clean Si(100)-p(2×2) surface with asymmetric dimers, N atom (bonded to O and N, and to Si of the surface) of intact adsorbed N2O, coverage 0.85 per nm² / r2SCAN on r2SCAN+rVV10 geometries (remark: at best metastable, as a reacted form is lower) / net Bader charge of the nitrogen atom in the ground state: -0.12 e
clean W(110), surface W atom (bonded to 10 W, and to Cl of the adsorbate; level with the adsorbate-free surface's top heavy atom; one of 3 alike) beside the adsorbed product of the step SiH2Cl2 → SiH2Cl* + Cl*, coverage 0.88 per nm² / PBEsol ΔSCF on r2SCAN+rVV10 geometries (remark: its lab check passed, but had no case like this; the product may have lower forms) / W 4f7/2 core-level binding energy (CLBE, Fermi-level reference, aligned to one measured peak): 31.27 eV / W 4f7/2 core-level shift with respect to the substrate line: -0.12 eV
β-Si3N4(0001) substrate with reactive-site densities of 6.0 OH/nm² and 6.0 NH/nm², reaction O-H* + HfCl4 → O-HfCl3* + HCl (first ligand exchange), 1.50 nm² cell / transition-state theory on ωB97M-V//r2SCAN+rVV10 (remark: r2SCAN+rVV10 missed its lab check on barriers; a lower path may exist; the products lie above the transition state) / log₁₀ of the rate of crossing the barrier from the gas, per free site, in s⁻¹, at p = 1 Torr and T = 200 °C: -0.4 / log₁₀ of the rate of crossing the barrier from the gas, per free site, in s⁻¹, at p = 1 Torr and T = 300 °C: -0.3 / log₁₀ of the rate of crossing the barrier from the gas, per free site, in s⁻¹, at p = 1 Torr and T = 400 °C: -0.3 / log10 of the surface reaction rate constant in s⁻¹, starting from the adsorbed state, at 100 °C: -2.7 / log10 of the surface reaction rate constant in s⁻¹, starting from the adsorbed state, at 200 °C: 0.4 / log10 of the surface reaction rate constant in s⁻¹, starting from the adsorbed state, at 300 °C: 2.5
clean Ru(0001) vs. methylated amorphous SiO2 as a proxy for SiOCH, with Si-CH3 and OH densities of 2.8 and 1.4 nm⁻², initial uptake of bis(ethylcyclopentadienyl)ruthenium after the inhibitor 2,2,6,6-tetramethyl-3,5-heptanedione (enol) (100 Pa; a full layer wherever it stays), precursor at 10 Pa / transition-state theory on optB88-vdW//r2SCAN+rVV10 (no better than guessing on published processes) (remark: r2SCAN+rVV10 missed its lab check on sticking probabilities; first steps on ideal surfaces, not a film's selectivity; one patch of a glass that a learned potential made; the limits are for a further step that takes 1 s or no time; the slab may have a lower form; this approach missed its lab check on selectivity; uptake on Ru(0001) is rough; uptake on SiOCH may be too high) / log10 uptake-rate ratio, Ru(0001) over SiOCH, at 150 °C (lower bound): -0.8 / log10(uptake rate on Ru(0001) / uptake rate on SiOCH) at 150 °C, upper limit: 2.9
W-for-Ru substitution in amorphous Ru70Ta30, mean over sites / RPBE on r2SCAN geometries (remark: not checked against measurements; a learned potential made the glass; some hops don't start from their lowest state; sites were chosen for an easy hop of the host's atom) / binding energy of the solute–V_Ru pair at neighbouring sites (positive = bound): 0.14 eV / migration energy for exchange with a neighbouring Ru vacancy: 0.31 eV
the reaction cyclo[CH(SiCl2)CHCHCHCH]* → (Cp)* + SiCl2* on Si-terminated TiSi(210) (axes b < c < a) / r2SCAN+rVV10//rev-vdW-DF2 (remark: the same calculation in rev-vdW-DF2 missed its lab check; the saddle has no imaginary mode on a rigid slab; the saddle is mainly another motion than the bond's breaking) / barrier height from the adsorbed reactant to the transition state: 0.40 eV
layered hexagonal (held flat) Al0.75Sc0.25N with Hf on 18.8% of the cation sites and compensating vacancies on 6.25% of the cation sites, stress-free, one quasi-random Al24Sc12Hf9N48 cell / r2SCAN+rVV10 (remark: not checked against measurements) / relative energy with respect to the wurtzite phase: 21.7 meV per formula unit
gaseous RuOCl3⁺, triplet, cation of: trichlorooxoruthenium / B2GP-PLYP-D3(BJ)//ωB97X-D3(BJ) (remark: the singlet is spin-contaminated, so the true gap is probably about twice this) / triplet-to-singlet electronic energy change: 0.09 eV
amorphous HfO2 with 6.7 OH per nm², reaction O-[C6H11]* + HfCp(NMe2)3 → O-Hf(C5H5)(NMe2)2* + [C6H11]NMe2 (HfCp(NMe2)3 = (cyclopentadienyl)tris(dimethylamido)hafnium) at a full inhibitor layer of 3-hexyne (bound by hexyne + H* → C6H11*; 2.5 per nm²), 1.19 nm² cell / ωB97M-V//r2SCAN+rVV10 (remark: not checked against measurements; one patch of a glass that a learned potential made) / reaction energy from the separated reactants to the adsorbed products: -1.04 eV
amorphous InGaZnO_x (In/Ga/Zn molar ratio 2/1/1), In atom (bonded to 5 O; 2.75 Å from the defect) at interstitial H (charge +1; as a hydroxyl; nearest metals Zn at 2.4 Å, Ga at 2.5 Å, In at 2.6 Å, In at 2.7 Å and In at 2.7 Å) / LAK on r2SCAN geometries (remark: such values missed their lab check, which had only other elements; a learned potential made the glass) / ¹¹⁵In quadrupolar coupling constant C_Q: -228 MHz
gas-phase ion-pair formation e⁻ + Ta(OMe)2 → Ta(OMe)⁺ + OCH3⁻ + e⁻ / PBE0-D3(BJ)//ωB97X-D3(BJ) (remark: not checked against measurements; a ground state's spin is unsure) / thermochemical threshold Eth(0 K): 10.22 eV
MoS2, recoiling S atom, 2H polytype, bonded to 3 Mo, 150-atom cell at 0 K, at r2SCAN+rVV10's lattice, kicked about 3° off [000-1], 128° from pointing at a bonded neighbour, on a line that passes 0.2 Å from the Mo atom 4.7 Å ahead, one trajectory after a recoil of 8.29 eV / RPBE on r2SCAN geometries (remark: not checked against measurements) / highest potential energy of any trajectory frame, referenced to the ideal crystal: 7.24 eV
CH3O(ads) on TiSi2(021) (C49 structure, Si termination, a < c < b) / r2SCAN+rVV10//rev-vdW-DF2 (remark: the same calculation in rev-vdW-DF2 missed its lab check) / formation energy E_f with respect to gaseous CH4, H2O and H2: -0.39 eV
the gas-phase reaction Al(Me-amd)(C2H5)2 → Al(Me-amd) + CH3CH2CH2CH3, Me-amd: N,N'-dimethylacetamidinate / ωB97M(2)//PBE0-D3(BJ) (remark: not checked against measurements) / molar enthalpy of reaction at 298 K: 143.5 kJ mol⁻¹
polar o-ZrO2 co-doped with cation-site Sc (12.5%) and anion-site F (6.25%), stress-free, one quasi-random Zr28Sc4O60F4 cell, uniform polarization reversal with the polar and spacer layers swapping roles / r2SCAN+rVV10 (remark: this method missed its lab check; real films switch at far lower fields) / forward intrinsic coercive field (maximum-slope estimate from the switching path): 12.9 MV/cm / intrinsic coercive field from the maximum slope of the switching path, backward: 6.5 MV/cm
clean Mo(110), 1-hexene adsorbed, 1.12 nm² cell / transition-state theory on r2SCAN+rVV10 / Arrhenius activation energy Ea,des for desorption of the intact molecule, T = 250 °C: 2.36 eV / lg(A/s⁻¹) for desorption of the undissociated molecule, T = 250 °C: 19.1 / log10 of the molecular desorption rate constant in s⁻¹ at 150 °C: -9.0 / log10 of the molecular desorption rate constant in s⁻¹ at 250 °C: -3.6 / log10 of the molecular desorption rate constant in s⁻¹ at 350 °C: 0.0 / log10 of the molecular desorption rate constant in s⁻¹ at 450 °C: 2.6
SiO2(101) surface (α-cristobalite) bearing 4.9 OH/nm² as single silanols, reaction O-H* + PO(OMe)3 → O-PO(OMe)2* + MeOH (first ligand exchange), 1.63 nm² cell / transition-state theory on r2SCAN+rVV10 (remark: this method missed its lab check on barriers) / log₁₀ of the rate of crossing the barrier from the gas, per free site, in s⁻¹, at p = 1 Torr and T = 200 °C: -9.8 / log₁₀ of the rate of crossing the barrier from the gas, per free site, in s⁻¹, at p = 1 Torr and T = 300 °C: -8.3 / log₁₀ of the rate of crossing the barrier from the gas, per free site, in s⁻¹, at p = 1 Torr and T = 400 °C: -7.3 / log10 of the surface reaction rate constant in s⁻¹, starting from the adsorbed state, at 100 °C: -13.4 / log10 of the surface reaction rate constant in s⁻¹, starting from the adsorbed state, at 200 °C: -8.2 / log10 of the surface reaction rate constant in s⁻¹, starting from the adsorbed state, at 300 °C: -4.7
CH2CC* → CH2C* + C* on Al-terminated Al3Ti(110) / RPBE//rev-vdW-DF2 (remark: the saddle has no imaginary mode on a rigid slab) / barrier height from the adsorbed reactant to the transition state: 1.16 eV
wurtzite AlN with Mg on 8.33% of the cation sites and Zr on 8.33% of the cation sites, stress-free, one quasi-random Al40Mg4Zr4N48 cell, lowest unconstrained path found for polarization reversal in 48 formula units / HSE06 on r2SCAN+rVV10 geometries / calculated energy band gap (at the transition state): 3.35 eV
In2O3 glass, reaction In-O + HF → In-F + H-O of one molecule with one In-O bond, at one 2.05 Å bond picked for a low product, with the attacked In bonded to 5 O, and the leaving O to 3 In at angles of 100° and 141° to the bond / PBE0-D3(BJ) on r2SCAN+rVV10 geometries (remark: a learned potential made the glass) / calculated E_LUMO − E_HOMO at Γ for the starting cell without the molecule: 2.79 eV
polar o-ZrO2 co-doped with cation-site La (3.12%) and anion-site F (1.56%), stress-free, one quasi-random Zr31LaO63F cell / r2SCAN+rVV10 (remark: not checked against measurements) / a: 5.287 angstrom / b-axis lattice constant: 5.083 angstrom / c lattice parameter: 5.106 angstrom
gas-phase reaction SnH3(NCO) → SnH2 + HNCO / PBE0-D3(BJ) (remark: not checked against measurements) / ΔH‡_298K for a single step: 202.2 kJ mol⁻¹ / one-step activation entropy at 298 K and 1 bar: 0 J/(mol K)
gas-phase dissociation ZnH(OEt)⁻ → ZnH⁻ + OEt / ωB97M-V//ωB97X-D3(BJ) (remark: not checked against measurements; a structure keeps a stray imaginary mode; the ion is at best metastable) / 0 K dissociation energy: 2.73 eV
Ge (Fd-3m, #227), Si substituting for Ge at the (111) coherent twin boundary, charge 0 / r2SCAN (VASP) / Bader charge of Si at the site nearest the fault plane: 0.3 e / d_min(Si–Ge) at the site closest to the fault plane: 2.418 angstrom / off-center displacement of Si at the site closest to the fault plane: 0.00 angstrom / Q_Bader(Si), far from the fault: 0.3 e / distance from Si to its nearest Ge neighbor in the bulk-like region far from the fault: 2.418 angstrom / off-site shift Δr(Si) at a site remote from the fault: 0.00 angstrom